Calculated properties

According to hybrid DFT (HSE06), O vacancy in the vicinity of the a-InGaZn4O7/a-HfO2 interface (a-HfO2 side of interface 1, d = 0.2 Å) (remark: one site in one model; one charge is only metastable; includes a wider rearrangement of the stack; this method missed its lab check) has an E_t − E_v (+1/0), a-InGaZn4O7 of 3.78 eV. At the HSE06 ΔSCF on r²SCAN geometries level, an In atom (with a share of the trapped electrons; neighbours O at 2.11, 2.12 and 2.18 Å; nearest metal In at 2.67 Å; 2.66 Å from the defect) at interstitial H (charge -1; as a hydroxyl; nearest metals Ga at 2.6 Å, In at 2.7 Å, In at 2.7 Å, In at 2.9 Å and Zn at 3.0 Å) in low-density amorphous structure of InGaZnO4 at 5.24 grams per cubic centimetre (remark: not checked against measurements; a learned potential made the glass; metals trap two of the electrons, and in HSE06 such forms are almost never as stable as charge +1; includes a lasting rearrangement of the glass; without the cell's charged background, about 0.2 eV higher per unit of positive charge) shows a core-electron binding energy shift ΔCEBE of In 3d from the In mean in the defect-free film of -0.17 eV. At the ωB97M-V/C-PCM//B3LYP-D4 level, HCl-induced splitting of GeF3-OGe(OH)3 (GeO2 model cluster) at its Ge–O bond under aqueous conditions (associative reaction path, 1 M etchant as a preformed complex, 3 added explicit waters) (remark: this method missed its lab check) shows a Gibbs free energy of activation ΔG‡ at 25 °C for the greatest climb from the reactants or any previously reached minimum of 29.1 kJ mol⁻¹ and a log10(k_Eyring/s⁻¹) per bond at 25 °C with 1 mol/L pre-associated etchant of 7.7. According to LAK with a full core hole on r²SCAN geometries, an O atom (neighbours In at 2.12 Å (which has 5 O), In at 2.15 Å (6 O), In at 2.19 Å (5 O), In at 2.20 Å (5 O)) in amorphous In2O3 (defect-free, quenched sample 4, 1 eV broadening, energy scale calibrated to ZnO's measured peak) (remark: not checked against measurements; a learned potential made the glass) has a maximum cross-section σ_max of the 1st of 2 O K-edge absorption peaks of 1.22 Mb and a maximum cross-section σ_max of O K-edge absorption peak 2 of 2 of 0.65 Mb. According to ωB97M-V//ωB97X-D3(BJ), the gas-phase dissociation FeF2(CO)4⁻ (rearranged) → FeF2(CO)3⁻ + CO (remark: not checked against measurements; far from the other functionals; a ground state's spin is unsure) has a dissociation energy (T = 0 K) of 0.24 eV. According to one-shot HSE06 on r²SCAN+rVV10 orbitals and geometries, an unsupported (001) slab of rutile TiO2 (space group P42/mnm) containing 10 cation layers (2×2 slab, coverage of 2 NH3 per 84 Å² on each face) (remark: this method missed its lab check; sensitive to the arrangement of H; the k-mesh can miss a band edge) has an ionization energy from the bulk VBM averaged over both surfaces of 6.04 eV. According to a collision-limit estimate on ωB97M-V//PBE0-D3(BJ), the gas-phase reaction AlCl2(OEt) → AlCl(OEt) + Cl (remark: not checked against measurements) has a log10 of an upper bound on the high-pressure rate constant in s⁻¹ at 200 °C of -38.0, a log10 of an upper bound on the high-pressure rate constant in s⁻¹ at 300 °C of -28.4 and a log10 of an upper bound on the high-pressure rate constant in s⁻¹ at 400 °C of -21.7. According to ωB97M-V/SMD//B3LYP-D4 with no outer waters, [Ga(C2H4NO2)(H2O)4]2+ in water (octahedral, singlet, ligand bound by 1 O on N and 1 carbonyl O, protonated at amide N; ligand, in any protonation state: acetohydroxamate) has a Wiberg bond order from Ga to the ligand's O on N of 0.53, a Wiberg bond order from Ga to the ligand's carbonyl O of 0.45, a minimum gallium–water Wiberg bond index of 0.36 and a maximum Ga–OH₂ Wiberg bond index of 0.39. At the r²SCAN+rVV10 on rescaled rev-vdW-DF2 geometries level, P in place of one Si atom 5.3 Å below the Si-terminated ZrSi2(021) surface (axes c < a < b) (remark: the same calculation in rev-vdW-DF2 missed its lab check on pure metals) shows a substitutional incorporation energy (P source: gaseous PH3 minus 3/2 H2, Si sink: crystalline Si) of -0.51 eV. At the r²SCAN+rVV10 level, the etch step (*Si)(*SiH)2SiH + HF(g) → (*SiH)2SiHF + *SiH (HF breaking the Si-Si back bond) on Si(110), with one H on each top Si atom (1.25 nm² cell) shows a r(Si–F) (newly formed bond, product) of 1.62 Å and a r(Si–H) (newly formed bond, product) of 1.49 Å. At the DFT (r2SCAN) level, cleavage on the (100) plane of NiAl in Pm-3m (cut between atomic planes 1.43 Å apart, with Ni outermost on one side and Al on the other) shows a broken-bond density of 73.3 per nm² and an elastic stiffness C′_33 (x′_3 along the plane normal) of 234 GPa. At the ωB97X-D3(BJ) level, gaseous Hf(OH)⁻ (triplet, anion of: hydroxohafnium) (remark: more diffuse functions might bind the anion more; the ion is at best metastable) shows a Hf–O interatomic distance of 1.960 Å. According to r²SCAN+rVV10//rev-vdW-DF2, AlCl2I* → AlClI* + Cl* on the Al-terminated Al3Ta(110) surface (remark: this method puts whole depositions too far uphill) has a ΔE_rxn (species adsorbed separately) of 0.51 eV. According to ωB97X-D3(BJ), gaseous LaCl2(OiPr)⁺ (doublet, cation of: dichloro(isopropoxo)lanthanum) has a Hirshfeld charge q(La) of 1.12 e, a Hirshfeld charge on each Cl atom of -0.24 e, a sum of Hirshfeld atomic charges over the isopropoxido ligand of 0.36 e, a Hirshfeld ρ_s(La) of 0.01, a Hirshfeld spin population ρ_spin of each Cl of 0.01 and a Hirshfeld ρ_spin(OiPr) of 0.97. At the B3LYP-D4/C-PCM level, the intermediate in the aqueous cleavage of the Al-Sb bond of Al(OH)2(H2O)-SbH2 (a cluster model of AlSb) by acid hydrolysis with H3O⁺ (3 further explicit waters, etchant at 1 mol/L, hydrolysis; at this point: with the bond broken and no new group other than water on the metal) shows an Al–Sb distance to the leaving group of 4.545 Å. According to r²SCAN-D4//ωB97X-D3(BJ), the dissociative attachment process e + InOI → O + InI⁻ in the gas phase (remark: not checked against measurements) has a 0 K thermochemical limit for the reaction of 1.76 eV. According to LAK on r²SCAN geometries, hexagonal ZnO (P63mc) with In substituting for 2.78% of the Zn atoms (1.2×10²¹ cm⁻³) (periodic neutral impurities, r2SCAN lattice of the undoped host, spin-orbit coupling neglected) (remark: the same calculation in HSE06 missed its lab check) has an E_F − E_VBM of 2.493 eV, an absorption-edge blueshift of 1.167 eV, an optical effective mass of electrons m*_opt of 0.478 m_e and a bare plasma frequency ω_p of 1.84 eV. At the ωB97M-V/SMD//B3LYP-D4 with no outer waters level, the aqueous conversion of [Hf(HPO4)(OH)4(H2O)]²⁻ (octahedral, singlet, ligand bound by 1 phosphoryl O, protonated at phosphoryl O) to [Hf(HPO4)(OH)4]²⁻ (octahedral, singlet, ligand bound by 2 phosphoryl O, protonated at phosphoryl O) (balanced by liquid water; ligand, in any protonation state: phosphate) (remark: not checked against measurements) shows a standard Gibbs free energy change at 25 °C of 4.6 kJ mol⁻¹. At the detailed balance with unit sticking on rev-vdW-DF2 level, CH3C(CH2)CH3 adsorbed on the Ru(0001) surface (remark: this method missed its lab check on binding energies) shows a log₁₀ of the desorption rate coefficient in s⁻¹ at 200 °C of 1.7, a log₁₀ of the desorption rate coefficient in s⁻¹ at 300 °C of 4.5 and a log₁₀ of the desorption rate coefficient in s⁻¹ at 400 °C of 6.4. At the PW6B95-D3(BJ)//ωB97X-D3(BJ) level, the reactant complex of the gas-phase reaction Hf(CH3)2Cp2 + Si(O)(OSiH3)2 → Hf(OSi(CH3)(OSiH3)2)(CH3)Cp2 (singlet; second reactant: a molecular model of a silanone, which is an Si=O; surface modeled: silica) (remark: not checked against measurements) shows a ΔH(298 K) relative to separated reactants of -94.2 kJ mol⁻¹. At the DFT (LDA) level, monoclinic (P21/c) HfO2 with Sm on 6.25% of the cation sites and compensating vacancies on 1.56% of the O sites (stress-free, one quasi-random Hf30Sm2O63 cell) shows a direction-averaged clamped-strain static permittivity of 17.3, an ε_min^S (static, smallest principal value) of 14.5, a median principal value of the static relative permittivity tensor, constant strain of 17.8 and a largest principal low-frequency dielectric constant, clamped (fixed strain) of 19.6. According to DFT (PBEsol), perovskite SrTiO3 with 1 Sr replaced by La and 1 Ti by Al in a supercell of 4 formula units (lowest-energy config. found, (001) film, ε_biaxial = +2%, SG P1) (remark: not checked against measurements; for one orientation of the dopants) has a lowest zone-center optical phonon frequency of the 20-atom cell without LO-TO splitting of 43 cm^-1 and a frequency of the hardest optical Γ mode in the 20-atom cell with no LO-TO correction of 800 cm^-1. According to unimolecular rate theory on ωB97M-V//PBE0-D3(BJ), gaseous CH3CCH (10 Pa in N2 carrier gas at 100 Pa) (remark: this method missed its lab check on main-group rates; faster routes may be missing) has a log10 of the upper limit to the total single-step unimolecular decomposition rate in s⁻¹ at 100 °C of -36.4, a log10 of the upper limit to the total single-step unimolecular decomposition rate in s⁻¹ at 200 °C of -25.3, a log10 of the upper limit to the total single-step unimolecular decomposition rate in s⁻¹ at 300 °C of -18.1 and a log10 of the upper limit to the total single-step unimolecular decomposition rate in s⁻¹ at 400 °C of -13.2. At the LAK on r²SCAN geometries level, an O atom (bonded to 2 In and 2 Zn at 1.92 to 2.13 Å) in amorphous In-Zn oxide (In:Zn = 1:1) (defect-free, quenched sample 2) (remark: such values missed their lab check; a learned potential made the glass) shows a ¹⁷O NMR quadrupolar coupling parameter C_Q of 1.31 MHz.